Simulation summary

AlMoF6 (P21/c) by r2SCAN+U+rVV10 => heat of formation -3.33 eV/atom
ScRhO3 (R3c) by r2SCAN+rVV10 => average volume per atom 11.0 Å3/atom
SrTiPd2Bi2 (I-42d) by r2SCAN => G 33 GPa, Young's modulus 87 GPa
nickel gold oxide (NiAu₃O₆) (C2/c, #15) by r2SCAN+U => ρ 7.41 g cm⁻³, E_compound − E_competing phases 45 meV/atom